DFT results

BaSrHgSn (F-43m) / PET-OMAD-S (machine-learned potential) / enthalpy of formation: -0.66 eV atom⁻¹
C4H3IN2 (Pnma) / rVV10 / enthalpy of formation: 0.00 eV atom⁻¹
FeWCl7 (P1) / vdW-DF2 (remark: doubtful: it includes the strain energy of another functional's geometry) / enthalpy of formation: -1.02 eV atom⁻¹
Sn2Fe2Ca2C (C2/m) / DFT (r2SCAN) (remark: doubtful: it includes the strain energy of another functional's geometry) / enthalpy of formation: -0.11 eV atom⁻¹
Ga2Al (I4/mmm) / DFT (LDA) (remark: doubtful: it includes the strain energy of another functional's geometry) / enthalpy of formation: 0.04 eV atom⁻¹
Ni2Co3Mn3 (Immm) / DFT (r2SCAN) (remark: doubtful) / enthalpy of formation: -0.11 eV atom⁻¹
IrMn3N (Pm-3m) / PET-OMat-S (machine-learned potential) (remark: not the ground state) / enthalpy of formation: -0.28 eV atom⁻¹
Sn8Ni2Co (P-1) / DFT-PBEsol / enthalpy of formation: -0.10 eV atom⁻¹